Computed values

Crystal & System & Method & Remark & Result \\
\hline
Ru(CH$_3$CH(CH$_2$)CH$_3$)Cl(CO)$_3$* + H* → RuCl(CO)$_3$* + CH$_3$CH(CH$_3$)CH$_3$* on the Al-terminated RuAl(100) surface & - & optB88-vdW//rev-vdW-DF2 & this method puts whole depositions too far uphill & ΔE$_{rxn}$ (species adsorbed separately) -0.75 eV \\
bare Ru(0001) slab & reaction Ru(EtCp)(NC4H4) → C11H12NRu* + H* (by C-H scission; Ru(EtCp)(NC4H4) = (ethylcyclopentadienyl)(pyrrolyl)ruthenium) at a full inhibitor layer of (dimethylamino)trimethylsilane (bound by SiMe3(NMe2) → SiC5H14N* + ½ H2; 1.9 per nm²), slab cell with a surface area of 1.57 nm² & r2SCAN+rVV10 & not checked against measurements; the inhibitors move aside, over an unknown barrier & adsorbed-product state energy with respect to the isolated reactants -0.85 eV \\
the reaction C2H5* + O* → CH3CH* + OH* on W(110) & - & RPBE//rev-vdW-DF2 & not checked against measurements & ΔE$_{rxn}$ (species adsorbed separately) 0.85 eV \\
decomposition of adsorbed CH$_3$N(C)CH$_2$CN(CH)CH$_3$ to adsorbed CH$_3$N(C)CH$_2$CNCH$_3$ and adsorbed CH on the Ni(111) surface & - & rev-vdW-DF2 & not checked against measurements & ΔE$_{rxn}$ (species adsorbed separately) -0.81 eV \\
the reaction AlHBr* → AlBr* + H* on Al-terminated Al3Ti(110) & - & RPBE//rev-vdW-DF2 & this method puts whole depositions too far uphill & ΔE$_{rxn}$ (species adsorbed separately) 0.11 eV \\
the reaction CH3* → CH2* + H* on Si-terminated TiSi(210) (axes b < c < a) & - & RPBE//rev-vdW-DF2 & not checked against measurements & ΔE$_{rxn}$ (species adsorbed separately) 0.13 eV \\
the reaction MoO(CH3)Cl* → Mo(CH3)Cl* + O* on Mo(110) & - & optB88-vdW//rev-vdW-DF2 & this method puts whole depositions too far uphill & ΔE$_{rxn}$ (species adsorbed separately) -0.81 eV \\
Si(100)(2×1) saturated with one OH/H pair per dimer (all OH on one side of the row) & reaction O-H* + HfCl4 → O-HfCl3* + HCl, slab cell with a surface area of 1.18 nm² & r2SCAN+rVV10 & not checked against measurements & adsorbed-product state energy with respect to the isolated reactants -0.69 eV; overall energy change of reaction from isolated reactants to isolated products -0.49 eV; desorption energy E$_{des}$ of the gas-phase product 0.20 eV \\
SiCl$_2$SiCl$_3$* → SiCl$_3$* + SiCl$_2$* on the Sc/Si-terminated ScSi(010) surface (lattice parameters c < a < b) & - & r2SCAN+rVV10//rev-vdW-DF2 & not checked against measurements; a bond is so stretched that an adsorbate may be little more than its pieces; the program warned about an electronic state & ΔE$_{rxn}$ (species adsorbed separately) -0.96 eV \\
amorphous InGaZnO4 with 6.9 OH per nm² & reaction [C4H9S]* + Hf(NMe2)4 → NMe2* + [C4H9S]Hf(NMe2)3 (Hf(NMe2)4 = tetrakis(dimethylamido)hafnium) at a full inhibitor layer of butanethiol (bound by BuSH + OH* → C4H9S* + H2O; 5.2 per nm²), 1.16 nm² cell & optB88-vdW//r2SCAN+rVV10 & not checked against measurements; one patch of a glass that a learned potential made; the slab has a lower form & adsorbed-product state energy with respect to the isolated reactants -0.02 eV \\
the reaction MoO(NH2)Cl* → MoOCl* + NH2* on Mo/N-terminated β-Mo2N(001) & - & RPBE//rev-vdW-DF2 & this method puts whole depositions too far uphill & ΔE$_{rxn}$ (species adsorbed separately) 0.03 eV \\
methylated amorphous SiO$_2$ as a model for SiOCH, with 2.8 Si–CH$_3$ nm⁻² and 1.4 OH nm⁻² & reaction PhSH → SPh* + H* (by S-H scission, opening one of the surface's Si-O bonds; PhSH = benzenethiol), slab cell with a surface area of 1.45 nm² & rev-vdW-DF2//r2SCAN+rVV10 & not checked against measurements; one patch of a glass that a learned potential made; the slab may have a lower form & adsorbed-product state energy with respect to the isolated reactants -1.11 eV \\